Calculated properties

[PBE+D3(BJ)] SnReTeO8 (P3m1, No. 156): formation energy = -1.18 eV/atom